Simulation summary

compound  symmetry  case  method  remark  substitution energy E_sub [eV]
Ag3PdBa4  Pmm2, #25  In_Pd, 1 out of 4  TM  doubtful: it includes the strain energy of another functional's geometry  0.15
β-digallium triselenide  Cc, #9  Ir_Ga (site 1 of 2), 1 out of 12  DFT-LDA  doubtful: it includes the strain energy of another functional's geometry  3.63
M'-type yttrium tantalate  -  Cu_Ta, 1 out of 4  HSE06 hybrid DFT  -  14.05
Ba3SiO5 (tribarium silicate)  I4/mcm, #140  Cs_Ba (8-fold site), 1 out of 12  DFT-LDA  doubtful: it includes the strain energy of another functional's geometry  4.12
Ga6N2PAs3  P1, #1  S_N (site 2 of 2), 1 out of 4  MACE-MPA-0 (machine-learned potential)  -  -1.28
In3Au2Sb  P-4m2, #115  Ga_Au, 1 out of 8  OFR2  doubtful: it includes the strain energy of another functional's geometry  0.92
CrNi7  Fm-3m  Pd substituting for Ni (next to 12 Ni), 1 in 28  PET-OMat-S (machine-learned potential)  -  0.18
Pd2AuSnSb  P3m1  Al substituting for Sn, 1 in 6  r2SCAN meta-GGA  -  -0.85
SnCu3  P6_3/mmc, #194  Mo_Sn, 1 out of 6  PET-OMat-S (machine-learned potential)  -  2.00
Al2In4P3As3  Pmm2, #25  Sn_P (site 2 of 3), 1 out of 6  HSE06 hybrid DFT  doubtful: it includes the strain energy of another functional's geometry  2.23
In4NPAs2  P-42m  S substituting for As, 1 in 8  r2SCAN meta-GGA  -  -0.93
Sn4ZnPd3La2  C222, #21  Ag_Pd (5-fold site), 1 out of 9  HSE06 hybrid DFT  -  1.48
B2 nickel monoaluminide  -  Sc_Ni, 1 out of 16  GGA-PBEsol  -  2.33
SnCu4Sr  F-43m, #216  Mn_Cu, 1 out of 16  SCAN+rVV10  doubtful: it includes the strain energy of another functional's geometry  0.52
C11b AlCr2  I4/mmm, #139  Ti_Cr, 1 out of 18  r2SCAN meta-GGA  -  -0.09
B3P2Sb  P3m1  S substituting for P (site 4 of 4), 1 in 16  vdW-DF2  doubtful: it includes the strain energy of another functional's geometry  1.75
ordered Hf0.75Ti0.25Se2  P-3m1, #164  As_Se (site 3 of 4), 1 out of 24  HSE06+D3(BJ)  -  1.84
Hf2O  Pnnm  N substituting for O, 1 in 8  r2SCAN meta-GGA  -  1.54
CaMg8Y3  P3m1  La substituting for Y (next to 3 Ca, 12 Mg and 1 Y), 1 in 9  PET-OMat-S (machine-learned potential)  -  -0.09
Sn3In4O12  P1, #1  Ga_In (site 3 of 4), 1 out of 8  MACE-MPA-0 (machine-learned potential)  -  -0.27
tetragonal palladium(II) sulfide  -  Cd_Pd (site 2 of 3), 1 out of 16  r2SCAN meta-GGA  -  0.04
Ni7IrGeSi7  Pm, #6  Au_Ni (site 7 of 7), 1 out of 14  optPBE-vdW  -  1.49
NiPd3Si4  Pm, #6  Ge_Si (site 2 of 4), 1 out of 16  optB86b-vdW  doubtful: it includes the strain energy of another functional's geometry  0.21
NiSi  Pmmn  Ga substituting for Ni, 1 in 16  WC  doubtful: it includes the strain energy of another functional's geometry  2.97
ordered Mg0.25Hg0.25Zn0.5Se  Cm, #8  Ga_Hg, 1 out of 4  r2SCAN+rVV10+SOC  doubtful: it includes the strain energy of another functional's geometry  0.19
double perovskite WCdBa2O6  -  Hg_Cd, 1 out of 4  r2SCAN+D3(BJ)  -  2.56
ordered Sr0.5Ca0.5SO4  P-3m1, #164  F_O (1-fold site), 1 out of 24  r2SCAN+D3(BJ)-ATM  -  1.42
beta-tellurium trioxide  -  Ir_Te, 1 out of 8  GGA-PBEsol  -  2.20
Zn3SrSb3  R-3, #148  Pb_Sb, 1 out of 12  r2SCAN meta-GGA  -  0.94
InTl2YBr6  R3, #146  Cd_Tl (site 2 of 2), 1 out of 6  r2SCAN meta-GGA  -  1.54
Ag2BaSiSTe3  Cm, #8  Ge_Si, 1 out of 4  HSE06 hybrid DFT  -  0.42
NiPdF6  R-3, #148  Cu_Ni, 1 out of 4  r2SCAN+rVV10  -  1.54